Calculated properties

With LDA (VWN), we obtain for L11 CuNi a calculated bandgap of 0.0 eV.

With PBEsol, we obtain for Si₅Sn [Imm2] a calculated bandgap of 0.2 eV.